DFT results

CaHgZnS3 [P3m1] by DFT (PBEsol) => atomic volume 24.7 Å3/atom
Ca2Pt5AuAl4 [Cmmm], uniaxial strain ε = +0.75% along [001] by r2SCAN meta-GGA => atomic volume 17.9 Å3/atom
Sn2PbGeSe2Te2 [Pm] by DFT-LDA => atomic volume 27.2 Å3/atom
Ir3Zn [I4/mmm] by r2SCAN-L => atomic volume 14.3 Å3/atom